DFT results

formula, space group, case, theory, remark, result
gas-phase ligand exchange between HfF₄ and TiCl₄ to form HfClF₃ and TiCl₃F, -, -, ωB97X-D3(BJ), -, "Hf-Cl distance (new bond, first product) 2.34 angstrom; MBO(Hf–Cl) for the new bond in the first product 1.08; Hf Hirshfeld charge (first product) 0.96 e; d(Ti–F) of the new bond in the second product 1.73 angstrom; MBO of the newly formed Ti–F bond in product 2 1.03; q(Ti) (Hirshfeld, second product) 0.52 e"
amorphous In-Ga-Zn oxide (In:Ga:Zn = 10:1:1), -, "O atom (neighbours Ga at 1.92 Å (which has 5 O), In at 2.12 Å (5 O), In at 2.22 Å (5 O), In at 2.43 Å (6 O)), defect-free, quenched sample 2", HSE06 ΔSCF on r2SCAN geometries, not checked against measurements; a learned potential made the glass, oxygen 1s core-level binding energy minus its mean value in the film without defects 0.26 eV
an isolated pair of neutral Be and Au atoms, -, "lowest electronic state found, relative to the separate atoms", scalar-relativistic r2SCAN, not checked against measurements, V(r = 1 Å) 40.06 eV; V(r = 1.1 Å) 24.21 eV; V(r = 1.2 Å) 14.28 eV; V(r = 1.3 Å) 7.918 eV; V(r = 1.4 Å) 3.781 eV; V(r = 1.5 Å) 1.085 eV
monoclinic HfO2, P21/c, "Se on O's site, on the O site with 3 Hf neighbours at a mean 2.08 Å, net spin 0 μB at charge 0 and 1 μB at charge -1", r2SCAN + one-dimensional multiphonon theory with HSE06 coupling, "one charge would lose its carrier to a band; from an extrapolated curve; near or past the s-wave limit, so it only shows fast capture; such values missed their lab check badly, and real capture can be far faster", "electron capture cross-section σ_n at room temperature via direct multiphonon emission, defect charge q = 0 before capture 3.4e-17 cm²"
adsorbate-free Cu(111), -, "band of the in-plane vibration of H bonded to three Cu (2 modes per cell) at the reacting site after the step EtSH → SEt* + H* (EtSH dissociates at a bond to H), lateral cell size 0.9 nm²", r2SCAN+rVV10, such values missed their lab check in r2SCAN+rVV10; the product may have lower forms, minimum harmonic wavenumber among the band's modes 814 cm⁻¹; harmonic vibrational frequency of the band's highest mode 827 cm⁻¹
gaseous GeHCl2, -, name: dichlorogermyl radical, ωB97M-V//ωB97X-D3(BJ), -, Ge-centred 4p character of the orbital holding the additional electron in the structurally relaxed anion 38 %; Cl-centred 3p character of the orbital holding the additional electron in the structurally relaxed anion 26 %; Ge-centred 4s character of the orbital holding the additional electron in the structurally relaxed anion 21 %; H-centred 1s character of the orbital holding the additional electron in the structurally relaxed anion 13 %; rms radius of the added electron's orbital at the anion equilibrium geometry 2.0 angstrom
w-GaN:In with In at 33.3% of cation sites, -, "biaxially strained (0%) (0001) film, single Ga₃₂In₁₆N₄₈ SQS, coherent polarization reversal through the layered hexagonal phase", r2SCAN, not checked against measurements, barrier height for polarization switching 509.3 meV per formula unit; total energy change on polarization reversal with the dopant configuration frozen 0.2 meV per formula unit; half the switched polarization along c 123.3 μC/cm2
interstitial La atom in organosilicate glass (SiCOH) with a single methyl group per Si, -, "cell average, taking the minimum-energy configuration from each cell", DD-PBE0 on r2SCAN geometries, not checked against measurements; the glass is a bond-switching model, E(+2/+1) - E_VBM 4.03 eV; E(+1/0) - E_VBM 6.94 eV
the reaction CH2NH* → CH2N* + H* on Si-terminated IrSi(011) (axes b < a < c), -, -, r2SCAN+rVV10//rev-vdW-DF2, the same calculation in rev-vdW-DF2 missed its lab check, "activation energy from the adsorbed reactant 1.14 eV; apparent activation barrier, referenced to the gas-phase reactant -0.84 eV"
monoclinic indium gallium zinc oxide, "P2/m, no. 10", "defect pair of Ga-site Sn and interstitial F, Ga and Zn ordered in rows, charge +1, spin 1/2, about Cs symmetry, nucleus: Zn with 4 O at 1.96 to 1.99 Å, 3.53 Å from the atom with the most spin, mean of 2 alike", DD-PBE0 on HSE06 geometries, the isotropic part lacks core polarization, isotropic hyperfine coupling constant of ⁶⁷Zn -8.82 MHz; ⁶⁷Zn dipolar hyperfine coupling T (A∥ = a_iso + 2T) -0.86 MHz
amorphous Al2O3 with 7.2 OH per nm², -, "H2O adsorbed on a full inhibitor layer of bis(dimethylamino)dimethylsilane (bound by SiMe2(NMe2)2 + H* → SiC4H12N* + C2H7N; 1.8 per nm²), 1.11 nm² cell", r2SCAN+rVV10, one patch of a glass that a learned potential made; the slab has a lower form, "change in surface dipole moment per simulation cell upon adsorption (positive when its positive end faces outward) 0.26 e Å; ΔZPE for adsorption 0.13 eV; ΔS_ads^harm at 250 °C, 1 bar -161 J/(mol K)"
dissociation step Mo(NH)(PF₃)(ad) → Mo(NH)(ad) + PF₃(ad) on β-Mo₂N(001) with mixed Mo/N termination, -, -, optB88-vdW//rev-vdW-DF2, this method puts whole depositions too far uphill; the program warned about an electronic state, reaction energy for separately adsorbed reactants and products 0.53 eV
gaseous Mo(CO)4(SMe2), -, name: tetracarbonyl(dimethyl sulfide)molybdenum, ωB97M-V//ωB97X-D3(BJ), -, weight of Mo-centered 4d orbitals in the vertical-ionization hole orbital 66 %; weight of O-centered 2p orbitals in the vertical-ionization hole orbital 18 %; weight of C-centered 2p orbitals in the vertical-ionization hole orbital 12 %; root-mean-square (RMS) radius of the orbital from which the electron is removed in vertical ionization 1.8 angstrom
"CH₃F/Ir(111), clean surface", -, "not dissociated, surface concentration 0.98E14 cm-2", r2SCAN+rVV10, -, adsorbate net charge from Bader analysis -0.01 e; work function change upon adsorption -0.60 eV
first transition state in the aqueous cleavage of the Si-O bond of Si(SiH3)3-OH (a cluster model of silicon) by HF2⁻, -, "3 further explicit waters, etchant at 1 mol/L, associative path; at this point: Si-F forms and 2 H transfers", B3LYP-D4/C-PCM, -, d(Si–O) for the bond to the leaving group 1.696 angstrom; imag. freq. (abs. value) 95 cm⁻¹; length of the partially formed Si-F bond 2.188 angstrom; forming bond–leaving group bond angle 84 deg
AlN(101̄0) with one NH₂ on each surface Al atom and one H on each surface N atom, -, "Cl atom (in ClH2Si; bonded to Si; accepting 3 H bonds from N) of the adsorbed product of the step N-H* + SiH2Cl2 → N-SiH2Cl* + HCl, surface coverage 1.08 nm⁻²", PBEsol ΔSCF on r2SCAN+rVV10 geometries, not checked against measurements; the product may have lower forms, Cl 2p3/2 core-level shift (CLS) from the line of Cl bound to Si in gas-phase SiH₂Cl₂ -4.70 eV